Within PET-OMat-S (machine-learned potential), ZnSnPAs (Pmm2) is found to have a K0 of 59 GPa.

CdHgSSe (P3m1) was studied in DFT (PBE), where its K0 equals 47 GPa.